tetragonal Fe₄CoO₅ (space group I4/mmm), +4.5% [110]/[001] shear strain | MACE-MPA-0 (machine-learned potential) | energy relative to the unstrained structure: 4.827 meV per atom | shear stress τ: 3.191 GPa
tetragonal Ba₂ZrTiO₆ (space group P4/mmm), (001) biaxial strain, ε = +2% | MACE-MPA-0+D3(BJ) (machine-learned potential) | energy relative to the unstrained structure: 10.77 meV per atom | mean biaxial stress (tension positive): 5.913 GPa
rock-salt ScBi (space group Fm3̄m), -0.5% uniaxial strain parallel to [111] | PET-MAD-S 1.6 (machine-learned potential) | energy relative to the unstrained structure: 0.146 meV per atom | tension-positive uniaxial stress: -0.260 GPa
alpha-Al2O3 (space group R-3c), -1.2% biaxial strain in the (0001) plane | PBE | energy relative to the unstrained structure: 4.681 meV per atom | mean biaxial stress (tension positive): -6.870 GPa
Ag9InSnBi (space group P3m1), +2% biaxial strain in the (0001) plane | PET-MAD-S 1.6 (machine-learned potential) | energy relative to the unstrained structure: 3.903 meV per atom | mean biaxial stress (tension positive): 1.529 GPa
tetragonal HfTiS₄ (space group I4̄m2), (100) biaxial strain, ε = +1% | PET-OMat-S (machine-learned potential) | energy relative to the unstrained structure: 1.518 meV per atom | mean biaxial stress (tension positive): 1.069 GPa
CdCl2 (space group R-3m), +1.5% biaxial strain in the (0001) plane | LDA | energy relative to the unstrained structure: 2.240 meV per atom | mean biaxial stress (tension positive): 1.011 GPa
monoclinic Ga₃AlAs₃Sb (space group Cm), -0.8% uniaxial strain parallel to [001] | PET-OMat-S (machine-learned potential) | energy relative to the unstrained structure: 0.512 meV per atom | tension-positive uniaxial stress: -0.781 GPa
tetragonal Fe₂PtNi₉ (space group P4/mmm), +2% strain along [100], no Poisson relaxation | PET-OMat-S (machine-learned potential) | energy relative to the unstrained structure: 3.642 meV per atom | tension-positive uniaxial stress: 5.074 GPa
orthorhombic NiAuSn₈ (space group C222), -2.25% uniaxial strain parallel to [010] | MACE-MPA-0 (machine-learned potential) | energy relative to the unstrained structure: 2.254 meV per atom | tension-positive uniaxial stress: -1.293 GPa
orthorhombic MgHfTiO₅ (space group Amm2), (100) biaxial strain, ε = -1% | PBEsol | energy relative to the unstrained structure: 2.780 meV per atom | mean biaxial stress (tension positive): -3.659 GPa
trigonal SnSi₂ (space group P3m1), -3.6% biaxial (0001) strain at constant perpendicular cell length | CHGNet 0.3.0 (machine-learned potential) (remark: doubtful: it relaxed to a cell whose proportions differ from the given one's by over 8%) | energy relative to the unstrained structure: 22.61 meV per atom | mean biaxial stress (tension positive): -4.503 GPa
zircon-type ZrSiO₄, +1.5% biaxial (001) strain at constant perpendicular cell length | PET-OMat-S (machine-learned potential) | energy relative to the unstrained structure: 6.355 meV per atom | mean biaxial stress (tension positive): 5.766 GPa
SrCaTi2O6 (space group I-42m), +1% uniaxial strain along [110], other dimensions held | PBE | energy relative to the unstrained structure: 0.664 meV per atom | tension-positive uniaxial stress: 2.492 GPa
tetragonal Ba₃ZrTi₂O₉ (space group P4/mmm), (001) biaxial strain, ε = -1.2% | rigid-ion Morse (force field) | energy relative to the unstrained structure: 3.754 meV per atom | mean biaxial stress (tension positive): -3.789 GPa
InGaSe₂, 2D sheet, ε_biax = -0.75% in plane | MACE-MPA-0 (machine-learned potential) | energy relative to the unstrained structure: 0.939 meV per atom | average in-plane stress (tensile positive): -0.606 N/m
rhombohedral Li₂FeNi₃O₈ (space group R3̄m), +1.5% uniaxial strain parallel to [0001] | PBEsol (remark: doubtful) | energy relative to the unstrained structure: 1.304 meV per atom | tension-positive uniaxial stress: 3.322 GPa
orthorhombic PtNiSi₂ (space group Pmn2₁), -2.4% biaxial (001) strain at constant perpendicular cell length | PET-OMat-S (machine-learned potential) | energy relative to the unstrained structure: 20.91 meV per atom | mean biaxial stress (tension positive): -10.74 GPa
trigonal Fe₂Rh₃In (space group P3̄m1), +1% biaxial (112̄0) strain at constant perpendicular cell length | PBEsol (remark: doubtful) | energy relative to the unstrained structure: 3.605 meV per atom
tetragonal SnGeO₂ (space group P4/nmm), +3% biaxial (001) strain at constant perpendicular cell length | LDA | energy relative to the unstrained structure: 18.64 meV per atom | mean biaxial stress (tension positive): 6.199 GPa
tetragonal SiGe (space group I4̄m2), (001) biaxial strain, ε = -2.4% | PBEsol | energy relative to the unstrained structure: 12.35 meV per atom | mean biaxial stress (tension positive): -3.928 GPa
In₄TeS₃, 2D sheet, ε_biax = +2% in plane | MACE-MPA-0 (machine-learned potential) | energy relative to the unstrained structure: 4.155 meV per atom | average in-plane stress (tensile positive): 0.595 N/m
tetragonal Ti₂CuAl (space group P4/mmm), (001) biaxial strain, ε = +0.5% | PET-OMAD-S (machine-learned potential) | energy relative to the unstrained structure: 0.175 meV per atom | mean biaxial stress (tension positive): 0.366 GPa
C14 HfFe2 (space group P63/mmc), +0.75% uniaxial strain along [0001] | PET-OMat-S (machine-learned potential) | energy relative to the unstrained structure: 0.419 meV per atom | tension-positive uniaxial stress: 1.353 GPa